According to DFT-r2SCAN, RhSi (space group P63/mmc) has a net magnetic moment μ of 0.0 μB per atom.
According to DFT-PBE, ZrV₂N₂ (space group R3̄m, no. 166) has a net magnetic moment μ of 0.0 μB per atom.
At the DFT-r2SCAN level, Rb₂NiMn₂O₆ (space group C2/m, no. 12) (remark: the magnetic order is undecided) shows a net magnetic moment μ of 0.4 μB per atom.
According to DFT-r2SCAN, LiNdO₂ (space group R3̄m, no. 166) (remark: 4f moments left out) has a net magnetic moment μ of 0.0 μB per atom.